DFT results

Sc2SiTe [R-3m] by HSE06 (remark: without LO-TO splitting) => highest zone-center phonon frequency 318 cm-1
MgZnTe2 [R3m] by r2SCAN => computed smallest direct gap 1.866 eV
BaCuSn3 [I4mm], -1% (100) biaxial strain by MACE-MPA-0 (machine-learned potential) => volume 27.3 Å³/atom
ZnS [P3m1], -2% biaxial strain in the (11-20) plane by r2SCAN => lattice constant a 3.770 Å, lattice constant c 30.51 Å, density 4.233 g/cm³, mean distance to the nearest neighbour 2.309 Å, shortest distance from S to its first shell of neighbours 2.308 Å, longest distance from S to its first shell of neighbours 2.325 Å; vs observed: unstrained ZnS (wurtzite, P63mc): density = 4.1 g/cm³ (300 K)
Pt2Co4AlGa5 [I4/mmm] by r2SCAN => lowest optical phonon at the zone centre (negative if imaginary) -54.88 cm⁻¹
Cd6Te5Se [P31m] by PBEsol => mean electron effective mass 0.06 m_e
BiInO3 [Pna21], +0.5% biaxial strain in the (010) plane by r2SCAN (remark: without LO-TO splitting) => highest zone-center phonon frequency 592 cm-1
VMnGa [I4mm] by SCAN+rVV10 => volume 12.3 Å³/atom
Ga2Al3As5 [Cm], at 2 GPa by HSE06 => computed smallest direct gap 2.449 eV
ordered Zn0.25Hg0.75Se [Amm2] by AM05 => volume 29.0 Å³/atom
Sc2GaAl2N5 [R-3m] by PBEsol => lowest optical phonon at the zone centre (negative if imaginary) 108.6 cm⁻¹, mean electronic relative permittivity 8.475, long-wavelength refractive index (mean over directions) 2.911
Ru5Ga [Cmmm] by MACE-MPA-0 (machine-learned potential) (remark: without LO-TO splitting) => highest zone-center phonon frequency 191 cm-1
PbSn3Se2S2 [Cmmm] by PBEsol => formation energy -0.47 eV/atom
TiRu2 [P-6m2] by HSE06 => volume 14.1 Å³/atom
Zn2SnSe4 [P-42m] by r2SCAN => volume 25.6 Å³/atom
Pb4Se2STe [Pm] by PBEsol => hole mass (harmonic mean over directions) 0.306 m_e
Fr2Na3I5 [C2/m] by r2SCAN (remark: doubtful) => hole mass (harmonic mean over directions) 1.142 m_e
zinc cyanamide [R-3m] by PBEsol (remark: doubtful: two programs disagree under PBEsol) => mean lattice thermal conductivity at 300 K 4.972 W/(m K), lattice thermal conductivity across the c axis at 300 K 3.923 W/(m K), lattice thermal conductivity along the c axis at 300 K 7.071 W/(m K), mean lattice thermal conductivity at 300 K with a single isotope of each element 5.005 W/(m K)
Pt2CuB [P-3m1] by HSE06 (remark: without LO-TO splitting) => highest zone-center phonon frequency 508 cm-1
CaY2Pt2Au [I4mm] by optB86b-vdW => density of states within about 0.4 eV of the Fermi level 0.567 states/eV per atom
In3Al2P2As3 [R3m], -1% (0001) biaxial strain by HSE06 (remark: without LO-TO splitting) => highest zone-center phonon frequency 441 cm-1
Hf3S2Se3Te [P3m1] by r²SCAN+rVV10 (remark: without LO-TO splitting) => highest zone-center phonon frequency 303 cm-1
GaAlAs2 [C2/m] by HISS => computed band gap 1.01 eV
Ta2CrCo [Fm-3m], constrained to the Ta2CrRu lattice by PBEsol (remark: without LO-TO splitting) => highest zone-center phonon frequency 246 cm-1